Computed values

Compound & Symmetry & System & Functional & Total magnetization of the cell [μ_B] & Maximum spin magnetic moment on a single atom [μ_B] \\
\hline
TaMo₄Se₁₀ & P1 & vanadium-for-Mo substitution (site 3 of 4), 1 out of 8 & HSE06+D3(BJ) & 1.005 & 1.376 \\